## intermetallic Mg2ZnIn (Pmmm)
r2SCAN meta-GGA results
unscreened Drude ħω_p: 9.19 eV
minimum unscreened ħω_p over polarizations: 8.95 eV
position of the lowest plasmon resonance: 11.60 eV
plasmonic quality factor −ε1/ε2 at 633 nm: 0.75
opaque-surface solar absorptance α_sol: 15 %
T_lum (film thickness 10 nm): 13 %

## Cu5Au2Ge (copper gold germanide) (I4/mmm)
r2SCAN meta-GGA results
unscreened Drude ħω_p: 7.37 eV
minimum unscreened ħω_p over polarizations: 7.03 eV
position of the lowest plasmon resonance: 12.86 eV
plasmonic quality factor −ε1/ε2 at 633 nm: 0.97
opaque-surface solar absorptance α_sol: 27 %
T_lum (film thickness 10 nm): 34 %

## intermetallic Ba4CuAg3 (Pmm2)
r2SCAN meta-GGA results
unscreened Drude ħω_p: 3.52 eV
minimum unscreened ħω_p over polarizations: 2.68 eV
position of the lowest plasmon resonance: 7.48 eV
plasmonic quality factor −ε1/ε2 at 633 nm: 0.63
opaque-surface solar absorptance α_sol: 43 %
T_lum (film thickness 10 nm): 48 %

## intermetallic Ba2PtBi6 (P-3m1)
r2SCAN+rVV10 results
unscreened Drude ħω_p: 3.57 eV
minimum unscreened ħω_p over polarizations: 2.97 eV
position of the lowest plasmon resonance: 10.26 eV
plasmonic quality factor −ε1/ε2 at 633 nm: 0.42
opaque-surface solar absorptance α_sol: 36 %
T_lum (film thickness 10 nm): 26 %

## intermetallic Sc5FeCu4 (P4/mmm)
r2SCAN meta-GGA results
unscreened Drude ħω_p: 4.80 eV
minimum unscreened ħω_p over polarizations: 4.01 eV
position of the lowest plasmon resonance: 13.12 eV
plasmonic quality factor −ε1/ε2 at 633 nm: 0.24
opaque-surface solar absorptance α_sol: 41 %
T_lum (film thickness 10 nm): 47 %

## intermetallic Ba3Hg10In (Immm)
r2SCAN meta-GGA results
unscreened Drude ħω_p: 3.03 eV
minimum unscreened ħω_p over polarizations: 2.57 eV
position of the lowest plasmon resonance: 6.72 eV
plasmonic quality factor −ε1/ε2 at 633 nm: 0.53
opaque-surface solar absorptance α_sol: 34 %
T_lum (film thickness 10 nm): 25 %

## Sr3Au8Al3 (C2/m)
r2SCAN meta-GGA results
unscreened Drude ħω_p: 3.94 eV
minimum unscreened ħω_p over polarizations: 3.20 eV
position of the lowest plasmon resonance: 11.47 eV
plasmonic quality factor −ε1/ε2 at 633 nm: 0.73
opaque-surface solar absorptance α_sol: 33 %
T_lum (film thickness 10 nm): 33 %

## NiIrIn2 (P4/mmm)
r2SCAN meta-GGA results
unscreened Drude ħω_p: 5.11 eV
minimum unscreened ħω_p over polarizations: 4.73 eV
position of the lowest plasmon resonance: 11.67 eV
plasmonic quality factor −ε1/ε2 at 633 nm: 0.04
opaque-surface solar absorptance α_sol: 43 %
T_lum (film thickness 10 nm): 36 %

## D0a TaNi3
r2SCAN meta-GGA results
unscreened Drude ħω_p: 3.59 eV
minimum unscreened ħω_p over polarizations: 2.80 eV
position of the lowest plasmon resonance: 16.27 eV
opaque-surface solar absorptance α_sol: 43 %
T_lum (film thickness 10 nm): 15 %
hyperbolic window width: 0.00 eV

## Ba2Pd6InSi (R-3m)
r2SCAN meta-GGA results
unscreened Drude ħω_p: 2.06 eV
minimum unscreened ħω_p over polarizations: 1.66 eV
position of the lowest plasmon resonance: 18.80 eV
plasmonic quality factor −ε1/ε2 at 633 nm: 0.06
opaque-surface solar absorptance α_sol: 44 %
T_lum (film thickness 10 nm): 29 %

## YAg6Ge2 (P4/mmm)
r2SCAN meta-GGA results
unscreened Drude ħω_p: 5.19 eV
minimum unscreened ħω_p over polarizations: 4.79 eV
position of the lowest plasmon resonance: 10.60 eV
plasmonic quality factor −ε1/ε2 at 633 nm: 0.73
opaque-surface solar absorptance α_sol: 32 %
T_lum (film thickness 10 nm): 36 %

## MgZrAgSn (Pmmm)
r2SCAN meta-GGA results
unscreened Drude ħω_p: 4.38 eV
minimum unscreened ħω_p over polarizations: 3.30 eV
position of the lowest plasmon resonance: 14.15 eV
opaque-surface solar absorptance α_sol: 48 %
T_lum (film thickness 10 nm): 27 %
hyperbolic window width: 0.00 eV